When InGaP2 (space group Cmmm) (at 1.5 GPa) is calculated with PET-OMat-S (machine-learned potential), the volume is 24.3 A^3/atom.

When tetragonal CuSc₄AlTe₈ (space group #111) is calculated with DFT (LDA), the volume is 31.9 A^3/atom.